Simulation summary

Q: What does AM05 give for the Se<sub>Cl</sub> defect (site 2 of 4) in AgCl (R3m, #160) (1-in-16 replacement) (remark: doubtful: the moment doesn't fit the electron count, so bands are partly filled on this k-mesh)?
A: The total spin moment per cell is 0.700 μ_B and the largest local spin magnetic moment μ<sub>spin</sub> is 0.178 μ_B.

Task: estimate the PBEsol+DMFT result for the neutral Vac<sub>Mn</sub> defect in Cu<sub>3</sub>LiMnSe<sub>4</sub> (P-43m, #215) (36-atom supercell) (remark: doubtful: differences from other cells or methods may come from unequal k-meshes, smearings or other settings).
Answer: long-time d-shell moment in the paramagnet (maximum over sites) 3.232 μ_B and max. instantaneous d moment 3.511 μ_B

Task: estimate the DFT-HSE06 result for a 2D form of CoI<sub>3</sub> (C2/m, #12) (number of layers: 2) (remark: doubtful).
Answer: electron band mass 4.76 m_0

Q: What does LDA (VWN) give for Hf<sub>2</sub>Si (I4/mcm, #140)?
A: The N(E) within ~0.4 eV of E<sub>F</sub> is 0.480 states/eV per atom.

Q: What does DFT-HSE06 give for the (10-10) surface of PdNi5 (P-62m) (11.3 Å film)?
A: The N(E) within ~0.2 eV of E<sub>F</sub> is 0.218 states/eV per atom, the spin polarization near E<sub>F</sub> is 9.56 % and the largest local spin magnetic moment μ<sub>spin</sub> is 1.039 μ_B.

Q: What does DFT (LDA) give for a (001)-oriented surface of ordered Ge<sub>0.75</sub>Si<sub>0.25</sub> (P2<sub>1</sub>/m, #11) (13.0 Å film with H-terminated surfaces)?
A: The VBM depth below vacuum is 4.39 eV.

Task: estimate the optPBE-vdW result for the (110) surface of CoNi3 (P4/mmm) (5.2 Å film).
Answer: total magnetic moment per atom 0.93 μ_B/atom

Task: estimate the DFT-PBEsol result for the (100) surface of BaCaCdSb2 (Cmc21) (9.4 Å film).
Answer: surface energy per unit area 0.72 J m⁻²

Q: What does DFT-r2SCAN give for CaLa4Ag5 (P4/mmm)?
A: The ΔE<sub>f</sub> is -0.27 eV/atom.

Task: estimate the DFT-r2SCAN result for the neutral As<sub>Ga</sub> defect (site 1 of 5) in AlAs<sub>2</sub>Ga<sub>5</sub>Sb<sub>4</sub> (Pmm2, #25) (24-atom supercell).
Answer: theoretical gap between the highest occupied and lowest unoccupied levels 0.000 eV

Q: What does DFT-r2SCAN give for a (010)-oriented surface of Cu<sub>5</sub>Sb (C2/m, #12) (3.7 Å thick film)?
A: The theoretical band gap is 0.00 eV.

Task: estimate the rVV10 result for S<sub>3</sub>SeSnZr (Cm, #8).
Answer: bulk modulus 34 GPa